- Ga<sub>2</sub>AlB<sub>2</sub>P<sub>5</sub> [R3m]: PET-OMat-S (machine-learned potential) second-order elastic constant C<sub>44</sub> 54.09 GPa, polycrystalline Poisson's ratio ν (Hill average) 0.243, empirically estimated Vickers hardness 9.245 GPa, longitudinal acoustic velocity (polycrystalline average) 7.343 km/s, transverse elastic wave velocity in the polycrystal 4.280 km/s, θ<sub>D</sub> from elastic constants 549.3 K
- ordered In<sub>0.2</sub>Ga<sub>0.8</sub>P [Imm2], In<sub>Ga</sub><sup>0</sup> (site 2 of 2), calculated in a cell of 30 atoms: PBE calculated largest gap near E<sub>F</sub> 1.208 eV, calculated HOMO-LUMO energy gap ΔE<sub>HL</sub> 1.208 eV
- Fe3Co2Ni [P-3m1], (11-20) surface, 4.0 Å film: PBE work function Φ 4.76 eV
- MnAl<sub>2</sub>Te<sub>4</sub> [Fmm2], Ag<sub>Mn</sub>, 1 out of 4: PBEsol a 8.200 Å, lattice constant b 8.322 Å, c-axis lattice parameter 12.39 Å, ⟨d⟩ from the doped site to its 4 NNs 2.738 Å, relative change in mean atomic volume -0.359 %